Computed values

Compound	Symmetry	Functional	Result
cubic NaBaIrH6	#216	r²SCAN	cell volume per atom 13.1 Å³ per atom
orthorhombic PdSe2	-	optB88-vdW	exfoliation energy per unit area 28.0 meV/Å²
Bi2NiMnO6	I4/m	PBE	formation energy -1.17 eV atom⁻¹
rhombohedral Rb2AgFeCl6	#166	r2SCAN+rVV10	maximum atomic magnetic moment μ_max 3.98 μ_B; Js 0.00 T; magnetic energy difference ΔE = E_other − EFM (lowest-energy other order) -25 meV per magnetic atom